rev-vdW-DF2 run on Al2NP (P-6m2) finished: electron effective mass m* = 0.16 mₑ
LDA run on GaAl₂B₂N₅ (Cm), +1% strain applied along the [001] axis finished: electron effective mass m* = 0.41 mₑ
PBEsol run on Hf₂ZrGeSi₂N₈ (C2), +2% strain applied along the [010] axis (remark: doubtful: the differences between the cells may be largely numerical noise or rounding) finished: electron effective mass m* = 0.67 mₑ
LDA run on ordered BaHf₀.₅Zr₀.₅O₃ (Fm-3m), under biaxial strain of +1% in the (001) plane finished: electron effective mass m* = 0.46 mₑ